DFT results

HSE06 on r²SCAN+rVV10 geometries predicts that layered hexagonal AlN alloyed with Yb (8.33% of the cation sublattice), flat layers imposed (fully relaxed, single Al₄₄Yb₄N₄₈ SQS) (remark: this method missed its lab check; 4f levels left out) has a calculated band gap (counting any defect levels) of 4.19 eV. DFT-r2SCAN gives W solute in TaSi₂ (P6₂22, No. 180) (rich limits from the elemental reference phases or the onset of spontaneous vacancy formation, neglecting secondary compound phases) (remark: not checked against measurements) an equilibrium activation energy of diffusion as an interstitial, from its most stable site (Ta-rich) of 6.16 eV and an equilibrium activation energy of diffusion as an interstitial, from its most stable site (Si-rich) of 7.54 eV. RPBE//rev-vdW-DF2 gives the reaction RhCp(CO)2* + O* → RhCp(CO)* + CO2* on Rh(111) precovered with 5.1 O per nm² (slab cell with a surface area of 1.57 nm²) (remark: the barrier may be too high, as the path starts above the reactants' lowest state) an activation barrier from the separately adsorbed reactants of 1.45 eV. rev-vdW-DF2//r²SCAN+rVV10 gives the reaction Hf(NEtMe)4 → Hf(NEtMe)3* + NEtMe* (Hf(NEtMe)4 = tetrakis(ethylmethylamido)hafnium) at a full inhibitor layer of butanal (bound by butanal → C4H7O* + ½ H2; 3.8 per nm²) on bare (0001) face of ruthenium (in-plane cell area 1.57 nm²) (remark: not checked against measurements; from a constrained structure, not a true saddle; the inhibitors move aside, over an unknown barrier) a transition-state energy (relative to the separated reactants) of 1.99 eV, an activation barrier (from the adsorbed state) of 2.67 eV and a shift of the transition-state energy by the inhibitor (inhibited less uninhibited surface, each at its best site) of 4.30 eV. DFT-r2SCAN predicts that one H atom captured in an O vacancy in a-InGaZnO_x (In:Ga:Zn = 1:2:1) (q = +1, H–Ga = 1.54 Å, nearest O at 2.57 Å from H) (remark: a learned potential made the glass; this method's wavenumbers just missed their lab check) has a highest harmonic wavenumber of H of 1957 cm-1 and a Bader charge of H of -0.39 e. PBEsol on r²SCAN+rVV10 geometries predicts that RP Sr₄Ti₃O₁₀ ((001) thin film, +0.5% in-plane biaxial strain, I4/mmm, ideal Ruddlesden-Popper setting with a ≤ b) (remark: this method missed its lab check) has an optical permittivity along a of 5.74, an optical permittivity along b of 5.74 and an optical permittivity along c of 5.52. B2GP-PLYP-D3(BJ)//ωB97X-D3(BJ) predicts that the gas-phase dissociative electron attachment e⁻ + GeCl(NMe2)2 → Ge(NMe2)2⁻ + Cl (remark: not checked against measurements) has a thermochemical threshold energy at 0 K of 2.20 eV. ωB97M-V//ωB97X-D3(BJ) gives the gas-phase dissociative ionization e⁻ + c-C4HF7 → C4HF6 (SMILES F[C]1C(F)C(F)(F)C1(F)F) + F⁺ + 2 e⁻ (parent molecule: heptafluorocyclobutane) a thermochemical threshold energy at 0 K of 22.36 eV. r²SCAN + spin-orbit coupling predicts that BaAg₂Sn₂ (I4/mmm, No. 139) (r²SCAN geometry) has a product ρλ of resistivity and mean free path (constant mean free path, along a) of 19.2 ×10⁻¹⁶ Ω m², a product ρλ of resistivity and mean free path (constant mean free path, along c) of 13.7 ×10⁻¹⁶ Ω m² and a product ρλ of resistivity and mean free path (constant mean free path, from the conductivity's mean over directions) of 16.9 ×10⁻¹⁶ Ω m². HISS gives F at an interstitial site in amorphous Ga-Zn oxide (Ga:Zn = 5:1 at. ratio) (site where it relaxes to a fluoride ion in the -1 charge state, F coordinated to Ga (1.95 Å) and Zn (2.02 Å), Fermi level at the CBM, relative to ½F₂) (remark: a learned potential made the glass; not checked against measurements; one site in one model) a formation energy (charge -1) of -4.42 eV. DFT-PBEsol predicts that Sn on Ta's site in rock-salt TaC (Fm-3m) (remark: not checked against measurements) has a change in formation energy at a hydrostatic volume change of -1.5% of 133 meV, a change in formation energy at a hydrostatic volume change of +1.5% of -136 meV, a change in formation energy at -2% biaxial strain in the (001) plane of 275 meV, a change in formation energy at +2% biaxial strain in the (001) plane of -319 meV, a change in formation energy at -1% strain under uniaxial stress along [100] of 63 meV and a change in formation energy at +1% strain under uniaxial stress along [100] of -68 meV. rev-vdW-DF2 predicts that surface-bound Nb(CH₃)₂Cl₂ on silicon-terminated NbSi₂(101̄2) (remark: the surface itself rearranges; some starts fell apart, so it may be short-lived) has a net Bader charge on the adsorbate of -0.99 e, a work function change on adsorption (one adsorbate per 1.53 nm²) of -0.17 eV and a highest harmonic wavenumber of the adsorbate of 3033 cm-1.